Computed values

| Formula | Space group | System | Functional | Remark | Mean electron mass [electron masses] |
|---|---|---|---|---|---|
| Sn3O4 | P21/c | - | rev-vdW-DF2 | - | 0.58 |
| LiLuS2 | I41/amd | - | MS0 | - | 0.37 |
| PbO | P63mc | sheet, 4 layers | HSE06 | - | 0.56 |
| In₃Ga₃P₂Sb₂As₂ | C2, no. 5 | - | r²SCAN | - | 0.03 |
| CsKMg₂As₂ | P4mm, no. 99 | - | LDA | - | 0.12 |
| HfSnPtSe₆ | Cm, no. 8 | - | rVV10 | doubtful | 0.54 |
| SnPt₃S₈ | P2/m, no. 10 | - | HLE17 | - | 0.61 |
| InGa3Al2AsSb5 | P1 | - | r²SCAN | - | 0.05 |